Simulation summary

rev-vdW-DF2 predicts that solid Zr(C5Me5)(iPr-famd)Cl2 (molecular crystal, space group P212121, 4 formula units per primitive cell, an ordered model of a disordered crystal) has an average zirconium–chlorine bond length of 2.451 angstrom, an average zirconium–nitrogen bond length of 2.230 angstrom, an average zirconium–carbon bond length of 2.511 angstrom, a closest intermolecular C···H contact of 2.66 angstrom, a closest intermolecular Cl···H contact of 2.72 angstrom and a nearest H–H distance between neighbouring molecules of 2.15 angstrom.
rev-vdW-DF2 predicts that solid Zr(C7H7)2Cl2 (C7H7 has SMILES C=Cc1cc[cH-]c1) (molecular crystal, space group C2/c, 2 formula units per primitive cell) has an average zirconium–chlorine bond length of 2.458 angstrom, an average zirconium–carbon bond length of 2.527 angstrom, a closest intermolecular Cl···H contact of 2.62 angstrom, a nearest H–H distance between neighbouring molecules of 2.18 angstrom and a closest intermolecular C···H contact of 2.76 angstrom.